DFT results

Bi2MgTiO6 [R3] was studied in r²SCAN (remark: signs depend on the cell's orientation), where its Pockels coefficient r33 equals 11.8 pm/V, its Pockels coefficient r13 equals 7.88 pm/V, its Pockels coefficient r51 equals 5.47 pm/V, its Pockels coefficient r11 equals 4.38 pm/V, its Pockels coefficient r41 equals 3.73 pm/V and its Pockels coefficient r22 equals 2.94 pm/V. CoSi3P3 [P21] was studied in r²SCAN (remark: signs depend on the cell's orientation), where its Pockels coefficient r22 equals -1.10 pm/V, its Pockels coefficient r41 equals -0.40 pm/V, its Pockels coefficient r63 equals -0.38 pm/V, its Pockels coefficient r52 equals -0.34 pm/V, its Pockels coefficient r12 equals 0.14 pm/V and its Pockels coefficient r43 equals 0.09 pm/V. NbOBr2 [C2] was studied in r²SCAN and r²SCAN+rVV10 (remark: signs depend on the cell's orientation), where its Pockels coefficient r22 equals -40.0 pm/V, its Pockels coefficient r12 equals -3.94 pm/V, its Pockels coefficient r32 equals -2.73 pm/V, its Pockels coefficient r43 equals -2.32 pm/V, its Pockels coefficient r52 equals -0.59 pm/V and its Pockels coefficient r41 equals 0.46 pm/V. ordered Ga0.5Al0.5P [P-4m2] was studied in r²SCAN (remark: signs depend on the cell's orientation), where its Pockels coefficient r13 equals 1.17 pm/V and its Pockels coefficient r51 equals 1.10 pm/V. Within r²SCAN, Sn2(PO4)Cl [Ama2] (remark: signs depend on the cell's orientation) is found to have a Pockels coefficient r23 of -5.24 pm/V, a Pockels coefficient r13 of -2.07 pm/V, a Pockels coefficient r51 of 1.61 pm/V, a Pockels coefficient r33 of -0.78 pm/V and a Pockels coefficient r42 of -0.06 pm/V. LiSi2N3 [Cmc21] was studied in r²SCAN (remark: signs depend on the cell's orientation), where its Pockels coefficient r33 equals -0.74 pm/V, its Pockels coefficient r42 equals 0.15 pm/V, its Pockels coefficient r23 equals 0.15 pm/V, its Pockels coefficient r51 equals -0.02 pm/V and its Pockels coefficient r13 equals -0.02 pm/V. Within r²SCAN, Y3ScO6 [Cmc21] (remark: signs depend on the cell's orientation) is found to have a Pockels coefficient r33 of 4.45 pm/V, a Pockels coefficient r13 of -2.85 pm/V, a Pockels coefficient r51 of -1.30 pm/V, a Pockels coefficient r42 of -0.91 pm/V and a Pockels coefficient r23 of -0.89 pm/V. SrAg2SiSeS3 [P1] was studied in r²SCAN (remark: signs depend on the cell's orientation), where its Pockels coefficient r62 equals -1.26 pm/V, its Pockels coefficient r23 equals 0.96 pm/V, its Pockels coefficient r31 equals -0.94 pm/V, its Pockels coefficient r63 equals -0.64 pm/V, its Pockels coefficient r33 equals -0.52 pm/V and its Pockels coefficient r42 equals -0.50 pm/V. Within r²SCAN and r²SCAN+rVV10, Y2In2SeS3 [P3m1] (remark: signs depend on the cell's orientation) is found to have a Pockels coefficient r33 of -7.36 pm/V, a Pockels coefficient r22 of -0.52 pm/V, a Pockels coefficient r13 of 0.32 pm/V and a Pockels coefficient r51 of -0.14 pm/V. Within r²SCAN and r²SCAN+rVV10, MgAl2Se4 [I-4] (remark: signs depend on the cell's orientation) is found to have a Pockels coefficient r41 of -1.51 pm/V, a Pockels coefficient r63 of -1.29 pm/V, a Pockels coefficient r13 of 0.32 pm/V and a Pockels coefficient r51 of 0.21 pm/V. Within r²SCAN, half-Heusler HfPtSn (remark: signs depend on the cell's orientation) is found to have a Pockels coefficient r41 of 0.51 pm/V. Within r²SCAN and r²SCAN+rVV10, Se2S [P21] (remark: signs depend on the cell's orientation) is found to have a Pockels coefficient r32 of -0.19 pm/V and a Pockels coefficient r12 of -0.03 pm/V.